First-principles data

Calculations on Sc$_2$YN$_3$ (space group P$\bar{3}$m1) with PET-OMat-S+D3(BJ) (machine-learned potential) (remark: without LO-TO splitting) yield a highest zone-center phonon of 623 cm-1.